Calculated properties

substitutional nitrogen (N_O) with additional hydrogen near the a-HfO₂/a-InGaZn₄O₇ heterointerface, 2.7 Å into the a-InGaZn₄O₇ from interface 1 by DFT-r2SCAN (remark: one site in one model; shallow levels aren't counted; the passivant doesn't stay bonded at the defect; includes a wider rearrangement of the stack; a more oxidized form may be more stable; its depth differs with its charge) → stable defect charge at EF − EV = 0, with EV that of a-InGaZn₄O₇ 6 e
Zn-site Sn near the a-Al₂O₃/a-InGaZn₄O₇ interface, within a-InGaZn₄O₇, 2.7 Å beyond interface 2, first shell of 4 O by HISS (remark: one site in one model; shallow levels aren't counted) → stable defect charge at EF − EV = 0, with EV that of a-InGaZn₄O₇ 2 e, stable charge state with the Fermi level at the conduction band minimum of a-InGaZn₄O₇ 0.00 e